Task: estimate the PBEsol result for CaMg2CdTe3Se (Cmcm).
Answer: ΔE vs. Immm order 0.304 meV atom⁻¹